First-principles data

When Ti5Se4 (space group I4/m, tetragonal) (under 7.5 GPa) is calculated with PET-OMat-S (machine-learned potential), the volume is 17.0 Å³/atom.
When W2MoVTe8 (space group P3m1, trigonal) (-1.5% (0001) biaxial strain) is calculated with r2SCAN+rVV10, the largest spin moment on one atom is 1.172 μB, the energy relative to the unstrained cell is 5.725 meV/atom and the mean in-plane stress, positive in tension is -2.377 GPa.
We ran LDA on Sr2SI2 (space group R-3m, rhombohedral) (remark: without LO-TO splitting) and found that its top optical phonon is 226 cm-1.
When MgPbSnSe3 (space group P3m1) is calculated with LDA, the volume is 24.4 Å³/atom.
We ran HISS on VRu8 (space group I4/mmm) and found that its computed band gap is 0.00 eV.
We ran vdW-DF on MoCu3RuNi3 (space group Amm2, orthorhombic) (remark: doubtful: it includes the strain energy of another functional's geometry) and found that its energy of formation is 0.20 eV/atom.
When La2Au3Al4Ge (space group P-4m2) (-1% uniaxial strain along [100]) is calculated with r2SCAN, the volume is 20.6 Å³/atom.
We ran HSE06 on Mg2Zn3S3Te2 (space group R3m, rhombohedral) and found that its lattice constant a is 4.127 Å, its lattice constant c is 50.13 Å, its density is 4.016 g/cm³ and its mean distance to the nearest neighbour is 2.446 Å.
When Zn3P2O8 (space group P-1) (-2.25% uniaxial strain along [010], other dimensions held) is calculated with G0W0+BSE, the refractive index at 589 nm with excitons is 1.765.
When HgI2 (space group R-3m) is calculated with LDA (VWN), the computed smallest direct gap is 0.914 eV. Experiment gives HgI2 (tetragonal, P42/nmc) a band gap of 2.13 eV (298 K).
When C10H10Fe (space group P21/c) is calculated with PBEsol, the computed smallest direct gap is 2.620 eV.
When Mo2RhCo (space group P4/mmm) is calculated with r2SCAN, the bulk modulus is 283 GPa.